Computed values

Compound & Space group & System & Method & Remark & Result \\
\hline
monoclinic Ta$_{3}$AsS$_{6}$ & P2$_{1}$/m, #11 & - & PET-OMat-S (machine-learned potential) & doubtful: it includes the strain energy of another functional's geometry & E$_{form}$ -0.65 eV/atom \\
tetragonal Ti$_{4}$FeCu$_{3}$ & P4/mmm, #123 & - & SevenNet-0 (machine-learned potential) & doubtful: it relaxed to a cell whose proportions differ from the given one's by over 8% & average volume per atom 14.2 Å^3/atom \\
2H-AlP & - & (0001) in-plane biaxial strain of -2.25% & CHGNet 0.3.0 (machine-learned potential) & - & average volume per atom 20.6 Å^3/atom \\
orthorhombic PtCo$_{3}$B$_{2}$ & Fmm2, #42 & lattice fixed to that of NiCo$_{3}$B$_{2}$ & SOGGA & - & density of states within about 0.2 eV of the Fermi energy 1.064 states/eV per atom; spin polarization P close to the Fermi level -49.96 %; maximum spin magnetic moment on a single atom 0.726 μ_B \\